Simulation summary

K2Cd(SeO3)2 (space group No. 166), self-trapped hole / r²SCAN / trapping energy 0.87 eV / level above valence band 2.14 eV / distortion energy 1.27 eV / hopping barrier 0.40 eV
Cu2ZnSiTeS3 (space group No. 8), self-trapped hole / r²SCAN (remark: no self-trapped carrier was found) / trapping energy 0.00 eV
C14H10N6S4Zn (space group No. 18), self-trapped electron / r²SCAN+rVV10 (remark: the carrier may be free) / trapping energy 0.39 eV / hopping barrier 0.39 eV
CaAl2Te4 (space group No. 125), self-trapped electron / r²SCAN+rVV10 (remark: no self-trapped carrier was found) / trapping energy 0.00 eV
ordered BaSe0.5S0.5 (space group No. 166), self-trapped electron / r²SCAN+rVV10 (remark: no self-trapped carrier was found) / trapping energy 0.00 eV
NaSi (space group C2/c), self-trapped hole / r²SCAN (remark: no self-trapped carrier was found) / trapping energy 0.00 eV
ZnTiF6 (space group R-3), self-trapped electron / r²SCAN / trapping energy 1.21 eV / level below conduction band 2.44 eV / distortion energy 1.23 eV / hopping barrier 0.39 eV
ZnBr2 (space group No. 142), self-trapped electron / r²SCAN+rVV10 (remark: no self-trapped carrier was found) / trapping energy 0.00 eV
Ca4Ta2O9 (space group No. 14), self-trapped hole / r²SCAN / trapping energy 1.06 eV / level above valence band 2.46 eV / distortion energy 1.40 eV
post-titanite CaGe2O5, self-trapped hole / r²SCAN / trapping energy 0.86 eV / level above valence band 2.20 eV / distortion energy 1.34 eV / hopping barrier 0.32 eV
heidornite (Na2Ca3B5O8(SO4)2(OH)2Cl), self-trapped electron / r²SCAN / trapping energy 1.09 eV / level below conduction band 3.90 eV / distortion energy 2.81 eV / hopping barrier 1.09 eV
Y4Si2O7S3 (space group No. 141), self-trapped electron / r²SCAN (remark: no self-trapped carrier was found) / trapping energy 0.00 eV
MgInAlTe4 (space group No. 82), self-trapped electron / r²SCAN+rVV10 (remark: no self-trapped carrier was found) / trapping energy 0.00 eV
HfS3 (space group No. 63), self-trapped hole / r²SCAN+rVV10 (remark: no self-trapped carrier was found) / trapping energy 0.00 eV
BaWTeO5F2 (space group No. 14), self-trapped electron / r²SCAN / trapping energy 0.92 eV / level below conduction band 2.14 eV / distortion energy 1.22 eV / hopping barrier 0.49 eV
Ba2ZnBi2 (space group No. 72), self-trapped hole / r²SCAN+rVV10 (remark: no self-trapped carrier was found) / trapping energy 0.00 eV
Ca(N3)2 (space group No. 70), self-trapped electron / r²SCAN / trapping energy 0.86 eV / level below conduction band 3.01 eV / distortion energy 2.15 eV
Ga4SnSb2Se (space group No. 121), self-trapped hole / r²SCAN+rVV10 (remark: no self-trapped carrier was found) / trapping energy 0.00 eV
WSeS (space group No. 164), self-trapped electron / r²SCAN+rVV10 (remark: no self-trapped carrier was found) / trapping energy 0.00 eV
Hf3GeO8 (space group No. 215), self-trapped electron / r²SCAN / trapping energy 0.31 eV / level below conduction band 1.04 eV / distortion energy 0.73 eV / hopping barrier 0.06 eV
Sr2Sc2(B2O5)(BO3)2 (space group No. 2), self-trapped hole / r²SCAN / trapping energy 0.91 eV / level above valence band 2.22 eV / distortion energy 1.31 eV / hopping barrier 0.37 eV
Li3AlF6 (space group Pna21), self-trapped electron / r²SCAN / trapping energy 0.70 eV / level below conduction band 4.47 eV / distortion energy 3.77 eV
AgZnAsO4 (space group No. 82), self-trapped hole / r²SCAN / trapping energy 0.72 eV / level above valence band 1.59 eV / distortion energy 0.87 eV / hopping barrier 0.36 eV
CsAsSe2 (space group Pbca), self-trapped hole / r²SCAN+rVV10 (remark: no self-trapped carrier was found) / trapping energy 0.00 eV
GaP, self-trapped hole / r²SCAN (remark: no self-trapped carrier was found) / trapping energy 0.00 eV
Ca4LaO(BO3)3 (space group No. 8), self-trapped electron / r²SCAN / trapping energy 0.71 eV / level below conduction band 2.67 eV / distortion energy 1.96 eV
SrHfO3 (space group Pnma), self-trapped hole / r²SCAN / trapping energy 0.55 eV / level above valence band 1.60 eV / distortion energy 1.05 eV / hopping barrier 0.19 eV
Sr3SiO (space group No. 62), self-trapped electron / r²SCAN+rVV10 (remark: no self-trapped carrier was found) / trapping energy 0.00 eV
AgInW2O8 (space group P2/c), self-trapped hole / r²SCAN / trapping energy 0.45 eV / level above valence band 1.02 eV / distortion energy 0.57 eV / hopping barrier 0.16 eV
Y4N2S3 (space group No. 58), self-trapped hole / r²SCAN / trapping energy 0.10 eV / level above valence band 0.60 eV / distortion energy 0.50 eV
V2O5 (space group Pnma), self-trapped electron / r²SCAN+rVV10 / trapping energy 0.22 eV / level below conduction band 0.70 eV / distortion energy 0.48 eV
YBi(PO4)2 (space group No. 119), self-trapped hole / r²SCAN / trapping energy 0.34 eV / level above valence band 1.34 eV / distortion energy 1.00 eV